With DFT-PBEsol, we obtain for a neutral Ca vacancy (V_Ca) in Ag1 As3 Ca2 Cu4 (space group P-4m2) (30-atom supercell) a mean density of states in a window of roughly ±0.4 eV centred on EF of 0.314 states/eV per atom.
Calculations on a neutral Co vacancy (V_Co) (next to 1 Co, 2 Fe, 7 Ni and 2 Pd) in Co3 Fe3 Ni9 Pd1 (space group Pm) (32-atom supercell) with HISS yield a mean density of states in a window of roughly ±0.4 eV centred on EF of 0.216 states/eV per atom, a spin polarization near the Fermi level of -9.58 %, a net spin magnetisation per cell of 45.06 μB and a maximum local spin moment of 3.386 μB.
Calculations on Ag1 Cu1 F6 (space group R-3) with DFT-PBEsol yield a maximum local spin moment of 0.613 μB.
With r2SCAN+SOC, we obtain for Bi2 Cd1 (space group I4₁22) (remark: doubtful) a mean density of states in a window of roughly ±0.4 eV centred on EF of 0.212 states/eV per atom.